First-principles data

## tetragonal MoO2(100) on a cubic LaS(100) substrate
r²SCAN+rVV10 results
work of separation: 1.92 J/m²
shortest distance across: 2.17 Å
contact potential: 4.24 eV